Within PBEsol+D3(BJ), monoclinic Al3GaP2Bi2 [No. 5] is found to have a ΔE_mix vs. I-42d Al2PBi and I-42d Ga2PBi of 1.997 meV per atom.